Compound	System	Theory	Remark	Mean bond length of Nd [Å]	Effective coordination number of Nd	Mean bond length of In [Å]	Effective coordination number of In
NdInO3 with the ilmenite structure	space group R-3, zero stress	r2SCAN+rVV10	not checked against measurements; the ilmenite-type cell's phonons weren't tested	2.372	5.7	2.197	5.9